Computed values

We ran r2SCAN meta-GGA on chalcopyrite BeSnN2 and found that its closest Be–N contact distance is 1.80 angstrom and its closest Sn–N contact distance is 2.07 angstrom. When Rb2TlCu2F7 (I4/mmm, no. 139) is calculated with r2SCAN meta-GGA, the closest Cu–F contact distance is 1.92 angstrom, the closest Rb–F contact distance is 2.82 angstrom and the closest Tl–F contact distance is 2.88 angstrom. When Tl3RuCl7 (Cm) is calculated with r2SCAN+rVV10, the closest Ru–Cl contact distance is 2.31 angstrom and the closest Tl–Cl contact distance is 2.78 angstrom. We ran r2SCAN meta-GGA on PuRuGaH2 (Cmcm, no. 63) and found that its closest Ru–H contact distance is 1.74 angstrom, its closest Pu–H contact distance is 2.32 angstrom and its closest Ru–Ga contact distance is 2.59 angstrom. When Y3Ge (P42/n, no. 86) is calculated with r2SCAN meta-GGA, the closest Y–Ge contact distance is 3.00 angstrom. When Y2Fe2RhIr2B4 (Fmmm, no. 69) is calculated with r2SCAN meta-GGA, the closest Ir–B contact distance is 2.11 angstrom, the closest Fe–B contact distance is 2.14 angstrom, the closest Rh–B contact distance is 2.14 angstrom and the closest Y–B contact distance is 3.04 angstrom. When Cr3FeRh12 (P4/mmm, no. 123) is calculated with r2SCAN meta-GGA, the closest Cr–Rh contact distance is 2.66 angstrom, the closest Fe–Rh contact distance is 2.67 angstrom and the closest Rh–Rh contact distance is 2.67 angstrom. We ran r2SCAN+rVV10 on C18H15Cl2N3O2 (P-1, no. 2) and found that its closest H–O contact distance is 0.99 angstrom, its closest C–H contact distance is 1.08 angstrom, its closest C–O contact distance is 1.23 angstrom, its closest C–N contact distance is 1.29 angstrom, its closest C–C contact distance is 1.38 angstrom and its closest C–Cl contact distance is 1.73 angstrom. We ran r2SCAN+U+rVV10 on CsNa2WBr8 (P-1, no. 2) and found that its closest W–Br contact distance is 2.44 angstrom, its closest Na–Br contact distance is 2.74 angstrom and its closest Cs–Br contact distance is 3.65 angstrom. We ran r2SCAN+rVV10 on TlAgB2Cl8 (R-3, no. 148) and found that its closest B–Cl contact distance is 1.85 angstrom, its closest Ag–Cl contact distance is 2.75 angstrom and its closest Tl–Cl contact distance is 3.38 angstrom. We ran r2SCAN meta-GGA on Mg4PdPtGe2 (P-6m2, no. 187) and found that its closest Pd–Ge contact distance is 2.53 angstrom, its closest Pt–Ge contact distance is 2.53 angstrom and its closest Mg–Mg contact distance is 2.83 angstrom. When MgZn2Cr3O8 (R-3m, no. 166) is calculated with r2SCAN+U, the closest Cr–O contact distance is 1.95 angstrom, the closest Zn–O contact distance is 1.96 angstrom and the closest Mg–O contact distance is 2.05 angstrom. We ran r2SCAN+rVV10 on C16H24N6O10 (P-1) and found that its closest C–C contact distance is 1.38 angstrom. We ran r2SCAN meta-GGA on Fe5Pt4 (I4/mmm, no. 139) and found that its closest Fe–Pt contact distance is 2.62 angstrom. We ran r2SCAN meta-GGA on Sc5Rh4Si10 (P4/mbm, no. 127) and found that its closest Si–Si contact distance is 2.30 angstrom, its closest Rh–Si contact distance is 2.33 angstrom and its closest Sc–Si contact distance is 2.77 angstrom. When La12SnGe4S28 (P1, no. 1) is calculated with r2SCAN meta-GGA, the closest Ge–S contact distance is 2.18 angstrom, the closest Sn–S contact distance is 2.57 angstrom and the closest La–S contact distance is 2.84 angstrom.